DFT results

DFT (r2SCAN) run on cubic MnNi2As (manganese nickel arsenide) (space group Fm-3m) finished: crystal density = 8.36 g/cm3, cohesive energy per atom = 4.03 eV per atom, DOS(EF) = 0.477 per eV per atom
DFT (r2SCAN) run on hexagonal AgCd(CO3)F (space group P-6c2) finished: crystal density = 5.36 g/cm3, energy relative to competing phases = 76 meV/atom, cohesive energy per atom = 4.36 eV per atom
r2SCAN+U run on rhombohedral CoRh2GeO6 (space group R3) finished: calculated minimum vertical gap between the valence and conduction bands = 1.63 eV
r2SCAN+D4 run on tetragonal LuCuSe2 (lutetium copper selenide) (space group P-4n2) finished: calculated minimum vertical gap between the valence and conduction bands = 0.69 eV